{"formula": "Sc3SiSe", "sg": "P21/m", "case": "(100) surface, 14.9 Å film", "xc": "r2SCAN", "surface energy σ [J m⁻²]": 0.87}
{"formula": "SrAuGa2Sn", "sg": "Imm2", "case": "(010) surface, 9.3 Å film", "xc": "AM05", "remark": "doubtful: it includes the strain energy of another functional's geometry", "surface energy σ [J m⁻²]": 0.77}